Calculated properties

Compound & Case & Theory & Change in activation energy on including ZPE, with the adsorbed state as the initial state [eV] & Change in the transition-state energy on including ZPE, versus separated reactants [eV] & Zero-point vibrational contribution to ΔE_ads in the pre-reaction state [eV] & Zero-point energy correction to the reaction energy from the separated reactants to the separated products [eV] \\
\hline
α-cristobalite SiO2(101) with 4.9 single silanols per nm² & reaction O-Cr(C5H5)* + H2O → O-Cr(OH)* + CpH (co-reactant's ligand exchange; following O-H* + CrCp2 → O-Cr(C5H5)* + CpH; the grafted Cr is bonded to one O and one OH of the surface), 1.63 nm² cell & r2SCAN+rVV10 & -0.16 & -0.03 & 0.13 & 0.02 \\